Simulation summary

| Formula | Symmetry | Method | Reflectance (450 nm) [%] | Reflectance (550 nm) [%] | Reflectance (633 nm) [%] | Reflectance (650 nm) [%] |
|---|---|---|---|---|---|---|
| CrCo5Al4 | P4/mmm | r2SCAN | 48 | 48 | 48 | 48 |
| BaPd2Au | R-3m | r2SCAN | 43 | 47 | 49 | 50 |